Simulation summary

At the RPBE at r2SCAN's lattice level, a substitutional N impurity complexed with a substitutional Sn impurity in Si (charge state -1, Cs symmetry, close to C3v) shows a mean bond length d_N–Si from the defect N to its 3 nearest Si atoms (64-atom host supercell, 1×1×1 k-mesh) of 1.863 Å.